First-principles data

At the r²SCAN level, an O atom (bonded to 1 In, 1 Ga and 2 Zn; 3.74 Å from the defect) at interstitial H (charge +1; as a hydroxyl; nearest metals Zn at 2.5 Å, In at 2.6 Å, Ga at 2.9 Å, Zn at 2.9 Å and Zn at 3.1 Å) in amorphous phase of InGaZnO4 (3 K/ps quench) (remark: not checked against measurements; a learned potential made the glass; includes a lasting rearrangement of the glass; without the cell's charged background, about 0.2 eV higher per unit of positive charge; with the core hole its sign may differ) shows an O 1s XPS binding energy shift (initial-state approximation) referenced to the mean of all O sites in the defect-free film of 0.04 eV and an O 1s binding energy shift in the initial-state approximation, relative to the same atom without the defect of 0.02 eV.